Calculations on ordered CuInS₁.₅Se₀.₅ in C2 (-1.5% biaxial (001) strain at constant perpendicular cell length) with GGA-PBEsol yield an E(ε) − E(0) of 5.431 meV atom⁻¹ and a ⟨σ_∥⟩ (tension positive) of -2.611 GPa.

Calculations on GeO₆Si₂ in C2 (sheared by +4.5% between the [010] and [100] axes) with r²SCAN (remark: doubtful: it includes the strain energy of another functional's geometry) yield an E(ε) − E(0) of 2.455 meV atom⁻¹.

Calculations on HgCd3S2Se2 in P3m1 (-1% biaxial strain in the (0001) plane) with GGA-PBEsol yield an E(ε) − E(0) of 1.744 meV atom⁻¹ and a ⟨σ_∥⟩ (tension positive) of -0.919 GPa.

With PET-OMat-S (machine-learned potential), we obtain for tetragonal lead(II) titanate in P4mm (-3% (001) biaxial strain) (remark: doubtful: it relaxed to a cell whose proportions differ from the given one's by over 8%) an E(ε) − E(0) of 14.11 meV atom⁻¹ and a ⟨σ_∥⟩ (tension positive) of -5.519 GPa.

With GGA-PBEsol, we obtain for dicesium tin hexaiodide in Fm3̄m (uniaxially strained by +1% along [001]) an E(ε) − E(0) of 0.022 meV atom⁻¹ and an axial stress under uniaxial loading (tensile positive) of 0.051 GPa.

Calculations on Ba3Si6N2O12 in P-3 (-2% uniaxial strain along [1-100]) with PET-MAD-S 1.6 (machine-learned potential) yield an E(ε) − E(0) of 2.250 meV atom⁻¹ and an axial stress under uniaxial loading (tensile positive) of -2.592 GPa.

With SevenNet-0 (machine-learned potential), we obtain for ordered Mg₀.₅Zn₀.₅O in Cm (uniaxially strained by +1.2% along [010]) an E(ε) − E(0) of 0.635 meV atom⁻¹ and an axial stress under uniaxial loading (tensile positive) of 1.364 GPa.

With PET-OMAD-S (machine-learned potential), we obtain for MoRu₃ in P3m1 (uniaxially strained by +1% along [0001]) an E(ε) − E(0) of 1.740 meV atom⁻¹ and an axial stress under uniaxial loading (tensile positive) of 4.129 GPa.